Computed values

α-cristobalite SiO2(101) surface with 4.9 single silanol groups per nm², band of the antisymmetric Ga-C stretch of CH3 bonded to Ga (2 modes per cell) at the reacting site after the step Hf-O-H* + GaMe3 → Hf-O-GaMe2* + CH4 (earlier: HfCl4 binds at O-H and loses Cl as HCl, then H2O replaces the grafted group's Cl with OH, releasing HCl (three times)), slab model with a cell area of 1.6 nm² by DFT-PBEsol (remark: the product may have lower forms) → average length of the stretching bonds 1.945 angstrom